Task: estimate the DFT (LDA) result for a fluorine dopant on a nitrogen site (next to 6 Ti) in trigonal Ti2HfN3 (P-3m1, no. 164) (on 1 of 12 sublattice sites) (remark: doubtful: it includes the strain energy of another functional's geometry).
Answer: substitution energy E_sub 0.3 eV

Q: What does DFT-PBE give for the (11-20) face of rhombohedral sodium bismuth sulfide (R-3m, no. 166) (d_slab = 6.1 Å)?
A: The ionization potential is 4.5 eV.